- tetragonal Co$_{4}$NiAl$_{5}$ in P4/mmm: r2SCAN relative change in magnetic moment per unit volumetric strain, (dM/M)/(dV/V) 3.12, modulus of hydrostatic compression 178 GPa
- tetragonal BaZr$_{2}$Bi$_{2}$ in I4/mmm: r²SCAN+rVV10 relative change in magnetic moment per unit volumetric strain, (dM/M)/(dV/V) 2.48, modulus of hydrostatic compression 49.4 GPa